r2SCAN with hybrid band edges run on film of Al0.8Tb0.2O0.91N0.39 on 4H-SiC (remark: a learned potential made the glass; this method failed a lab check: barrier for electrons; 4f levels left out) finished: CBM of Al0.8Tb0.2O0.91N0.39 relative to 4H-SiC = 0.691 eV
r2SCAN+rVV10 with HSE06 band edges run on I-4 Ni3P(101)/P-1 Ca2V2O7(001) (remark: this method failed a lab check: a barrier's change between two metals on one substrate) finished: n-type barrier height = 0.675 eV, p-type barrier height = 3.84 eV
r2SCAN+rVV10 with HSE06 band edges run on I4/mmm In(110) on Pm-3m Mg3NF3(100), fit 2 (remark: this method failed a lab check: a barrier's change between two metals on one substrate) finished: n-type barrier height = 2.13 eV, p-type barrier height = 3.36 eV
r2SCAN+rVV10 with HSE06 band edges run on Fm-3m LaSb(100) on Fm-3m LiBr(110) (remark: this method failed a lab check: a barrier's change between two metals on one substrate) finished: n-type barrier height = 2.34 eV, p-type barrier height = 3.79 eV
r2SCAN+rVV10 with HSE06 band edges run on P-6m2 WC(11-20)/Cmcm MgTi2O5(001), lattice match 2 (remark: this method failed a lab check: a barrier's change between two metals on one substrate) finished: n-type barrier height = 0.879 eV, p-type barrier height = 3.57 eV
r2SCAN+rVV10 with HSE06 band edges run on I4/mmm TiAl3(001)/I4/m CsAgO(110) (remark: this method failed a lab check: a barrier's change between two metals on one substrate) finished: n-type barrier height = 0.414 eV, p-type barrier height = 2.32 eV
r2SCAN+rVV10 with HSE06 band edges run on I4/mcm CoSn2(100) on P-4m2 AlGaAs2(100) [zincblende (110)] (remark: this method failed a lab check: a barrier's change between two metals on one substrate) finished: n-type barrier height = 1.13 eV, p-type barrier height = 0.617 eV
r2SCAN+rVV10 with HSE06 band edges run on P63/mmc Ta4AlC3(0001)/R-3c Ga2O3(01-12), lattice match 2 (remark: this method failed a lab check: a barrier's change between two metals on one substrate) finished: n-type barrier height = 0.546 eV, p-type barrier height = 4.09 eV